First-principles data

formula & space group & system & theory & remark & result \\
\hline
Au2Ga2S3Se & C2, no. 5 & - & HSE & without LO-TO splitting & highest Γ-point phonon frequency 349 cm^-1 \\
LaHf3 & Cmmm & - & GGA-PBEsol & - & atomic volume 23.6 Å3/atom \\
Ga2MgPt2Sc & P-3m1, no. 164 & - & PET-MAD-S 1.6 (machine-learned potential) & - & polycrystalline shear modulus in the Voigt-Reuss-Hill approximation 44.79 GPa; isotropic Young's modulus in the Voigt–Reuss–Hill (VRH) scheme 118.6 GPa; c11 223.4 GPa; c12 124.4 GPa; c13 60.41 GPa; c33 134.7 GPa \\
AsCu3Se4 & I-42m, no. 121 & - & r²SCAN & - & density of states within about 0.2 eV of the Fermi energy 0.260 states/eV per atom \\
CrCu3 & Pm-3m, no. 221 & - & PET-OMat-S (machine-learned potential) & - & polycrystalline shear modulus in the Voigt-Reuss-Hill approximation 38.05 GPa; isotropic Young's modulus in the Voigt–Reuss–Hill (VRH) scheme 102.0 GPa; maximum zone-centre phonon frequency ω_max of the modelled cell 266.7 cm^-1; ν_VRH 0.340 \\
CaInP & P3m1, no. 156 & - & RS-DDH & - & calculated band gap 0.83 eV \\
CaCuYZn & F-43m, no. 216 & - & HSE & - & c44 31.27 GPa; ν_VRH 0.267; polycrystalline longitudinal sound velocity 4.270 km/s; transverse elastic wave velocity in the polycrystal 2.409 km/s; θD from the mean sound velocity 280.9 K \\
AgLaSnSr & F-43m, no. 216 & - & r²SCAN & doubtful & ħω_p (directional average) 1.898 eV; directionally averaged resistivity–mean free path product 61.52 10⁻¹⁶ Ω m² \\
Al3Ca3Ge2Zn & P-62m, no. 189 & - & GGA-PBEsol & - & c33 117.5 GPa; c44 56.66 GPa; ν_VRH 0.214; polycrystalline longitudinal sound velocity 5.641 km/s; transverse elastic wave velocity in the polycrystal 3.402 km/s; θD from the mean sound velocity 410.3 K \\
CdS3TeZn3 & Cm, no. 8 & - & LDA & doubtful: the gap is so narrow that the bands may be crossed or inverted & calculated band gap 0.07 eV \\
CuGa2Zr & P4/mmm, no. 123 & P = 1.5 GPa & LDA & - & density of states within about 0.2 eV of the Fermi energy 0.341 states/eV per atom; average electron speed at the Fermi level 6.059 10⁵ m/s \\
Cu2InRh & P4/mmm, no. 123 & - & GGA-PBEsol & - & ΔEf -0.16 eV per atom \\
BaSrTe2 & P4/mmm, no. 123 & +1% [001] uniaxial strain & PBEsol on HSE06 bands + spin-orbit coupling & - & electron mobility (directional average, 300 K) 50.27 cm2/V·s; μe along the stress axis at room temperature 44.87 cm2/V·s; mean transverse electron mobility (⊥ to the loading axis, 300 K) 52.97 cm2/V·s \\
Fe3MnTa2 & R-3m, no. 166 & - & r²SCAN & - & density of states within about 0.2 eV of the Fermi energy 0.776 states/eV per atom; spin polarization near the Fermi level 15.33 %; max. atomic spin moment ms 2.280 Bohr magnetons \\
Ag2I4Te & I4/m, no. 87 & - & GGA-PBEsol & - & wavenumber of the lowest-lying optical phonon at the Brillouin zone centre (negative if imaginary) 34.13 cm^-1; mean electronic dielectric constant ε∞ 7.322; polarization-averaged long-wavelength refractive index 2.706 \\
GaMgRhZn & F-43m, no. 216 & - & BEEF-vdW & - & density of states within about 0.2 eV of the Fermi energy 0.382 states/eV per atom; average electron speed at the Fermi level 8.160 10⁵ m/s; ħω_p (directional average) 6.772 eV; directionally averaged resistivity–mean free path product 8.773 10⁻¹⁶ Ω m² \\